Simulation summary

crystal & case & theory & remark & result \\
\hline
carbon on the nitrogen site near the Al2O3/GaN(0001) interface & 1.5 Å from the Al2O3/Ga-face GaN(0001) interface (interface 1), on the GaN side & HISS & one site in one model; one charge is only metastable; includes a wider rearrangement of the stack; its depth differs with its charge; the same calculation in HSE06 missed its lab check & thermodynamic charge-state transition energy (+5/+4) from the valence band top of GaN -0.18 eV \\
Ga vacancy with added H near the interface of Al2SiO5 on GaN(0001) & 3.5 Å from the Al2SiO5/Ga-face GaN(0001) interface (interface 1), on the GaN side & HISS & one site in one model; a metastable level in HSE06; the defect moves or rebonds away from this site; includes a wider rearrangement of the stack; a broken-symmetry spin state; the same calculation in HSE06 missed its lab check & thermodynamic charge-state transition energy (+2/+1) from the valence band top of GaN 2.80 eV \\
an N dangling bond (backed by two Si) with added F near the interface of Si3N4 on the polar faces of GaN & 5.4 Å into the amorphous Si3N4 from interface 1, the Ga face, (0001), of GaN against Si3N4 & r²SCAN & one site in one model; a lower structure may be missing; the passivant doesn't stay bonded at the defect; the defect moves or rebonds away from this site; the same calculation in HSE06 missed its lab check & thermodynamic charge-state transition energy (-1/-2) from the valence band top of GaN 2.18 eV \\
near-interface H interstitial at SiO2 on GaN(1-100) & 5.3 Å into GaN from interface 1, bonded to 1 N in charge state +1 and to 3 Ga in charge state -1 & TASK & one site in one model; one charge is only metastable; its depth differs with its charge; the same calculation in HSE06 missed its lab check & thermodynamic charge-state transition energy (+1/0) from the valence band top of GaN 3.34 eV \\